First-principles data

aqueous [In(CH4N2O)(H2O)5]³⁺, octahedral, singlet, ligand bound by 1 carbonyl O; ligand, in any protonation state: urea by ωB97M-V/SMD//B3LYP-D4 with no outer waters => Wiberg bond order from In to the ligand's carbonyl O 0.41, smallest WBI between In and a coordinated water molecule 0.30, maximum In–OH₂ Wiberg bond index 0.32